Task: estimate the DFT-HSE06 result for Nd2ZnMnO6 [C2/m] (remark: 4f levels left out).
Answer: theoretical band gap 3.49 eV

Task: estimate the r²SCAN+rVV10 result for Cs2BaSnO4 [I-4].
Answer: effective mass of electrons 0.43 m_0

Task: estimate the r²SCAN shifted to the HSE06 gap result for Tl3PdF6 [I4/m].
Answer: theoretical energy difference ΔE (absorption onset minus band gap) 0.13 eV, direct absorption onset at α = 10 μm⁻¹ 2.71 eV, α at 589 nm (direct transitions only) 0.91 per μm and ideal solar cell efficiency for a 0.5 μm thick absorber with direct absorption only 18.5 %

Q: What does DFT-r2SCAN give for ZnGa8 [I4/mmm]?
A: The bulk resistivity times mean free path along the axis where the product is largest is 7.08 ×10⁻¹⁶ Ω m².

Task: estimate the r²SCAN+rVV10 result for K3CePa3Se8 [R-3m].
Answer: principal component of the electric field gradient at the potassium site -1.10 ×10²¹ V/m², EFG asymmetry (K) 0.44, absolute value of the nuclear quadrupole coupling constant of potassium 1.61 MHz and highest ν_NQR(K) 0.829 MHz

Q: What does DFT-r2SCAN give for Bi4MgO9 [P2/c]?
A: The splitting of the top two valence bands is 0.00 eV.

Q: What does DFT-r2SCAN give for Ni2CoSb [P4/mmm]?
A: The number of electrons in occupied 3d states per Ni atom is 8.9, the mean energy of the filled nickel 3d states measured from the Fermi level is -2.14 eV, the number of electrons in occupied 3d states per Co atom is 7.9, the mean energy of the filled cobalt 3d states measured from the Fermi level is -2.01 eV, the number of electrons in occupied 5s states per Sb atom is 1.6 and the mean energy of the filled antimony 5s states measured from the Fermi level is -10.91 eV.

Task: estimate the r²SCAN+rVV10 result for Ge2As2Se5 [P-3m1].
Answer: incompressibility 45 GPa

Q: What does DFT-r2SCAN give for Pd3Au2Sn8 [Cmmm]?
A: The ε2^inter(3 eV) is 13 and the ε2^inter(5 eV) is 5.2.

Task: estimate the r²SCAN+rVV10 result for La6GeP2S3 [C2/m].
Answer: ε2^inter(0.5 eV) 3.4, ε2^inter(0.75 eV) 2.2, ε2^inter(1 eV) 2.4, ε2^inter(1.25 eV) 4.8, ε2^inter(1.5 eV) 5.3 and ε2^inter(2 eV) 4.0

Q: What does r²SCAN+rVV10 shifted to the HSE06 gap give for TaMoS4 [Cmm2]?
A: The theoretical energy difference ΔE (absorption onset minus band gap) is 0.20 eV, the direct absorption onset at α = 10 μm⁻¹ is 0.75 eV, the α at 589 nm (direct transitions only) is 2.0 per μm and the ideal solar cell efficiency for a 0.5 μm thick absorber with direct absorption only is 14.7 %.

Q: What does DFT-r2SCAN give for LaAu5Ge2 [Immm]?
A: The ΔEf is -0.37 eV/atom.